Calculations on P63/mmc MoTe2(0001) on R-3m Bi2Te2S(0001) with r2SCAN+rVV10 with HSE06 band edges yield a valence offset (film less substrate) of 0.04 eV.